| crystal | space group | case | functional | remark | result |
|---|---|---|---|---|---|
| baddeleyite-type HfO2 | - | In–H defect pair (In_Hf–H_i), defect charge -1, electron spin 1/2, point symmetry ~C1 | hybrid DFT (HSE06) | this charge is never the stable one | sum of H atomic spin populations 0.01 electrons; sum of Hf atomic spin populations 0.64 electrons; sum of In atomic spin populations 0.00 electrons; sum of O atomic spin populations 0.35 electrons |
| cubic Y2O3 | Ia-3 | Hf on Y's site next to interstitial H, charge +1, spin 1/2, on the Y site with 6 O at a mean 2.28 Å, about C1 symmetry | DD-PBE0 on HSE06 geometries | this charge is never the stable one | sum of H atomic spin populations 0.63 electrons; sum of Hf atomic spin populations 0.00 electrons; sum of O atomic spin populations 0.37 electrons; sum of Y atomic spin populations 0.00 electrons |
| hexagonal La2O3 | - | N–H defect pair (N_O–H_i), S = 1/2 center of charge +1 and roughly C1 symmetry, on the O site coordinated by 6 La at 2.73 Å on average | PBEsol on HSE06 geometries | this charge is never the stable one; another electronic state than HSE06's | sum of H atomic spin populations 0.05 electrons; sum of La atomic spin populations 0.03 electrons; sum of N atomic spin populations 0.62 electrons; sum of O atomic spin populations 0.30 electrons |
| ZrHfO4 | Pc | La–H defect pair (La_Hf–H_i), polar orthorhombic, layer-by-layer Hf/Zr ordering on (001), defect charge +1, total spin 1/2, defect point group ≈ C1 | hybrid DFT (HSE06) | a lower, rearranged state exists | sum of H atomic spin populations 0.00 electrons; sum of Hf atomic spin populations -0.02 electrons; sum of La atomic spin populations 0.03 electrons; sum of O atomic spin populations 0.99 electrons; sum of Zr atomic spin populations -0.01 electrons |
| zircon (ZrSiO4) | - | P–H defect pair (P_Si–H_i), defect charge -1, electron spin 1/2, point symmetry ~C1 | PBEsol on HSE06 geometries | this charge is never the stable one | sum of H atomic spin populations 0.00 electrons; sum of O atomic spin populations 0.20 electrons; sum of P atomic spin populations 0.01 electrons; sum of Si atomic spin populations 0.02 electrons; sum of Zr atomic spin populations 0.76 electrons |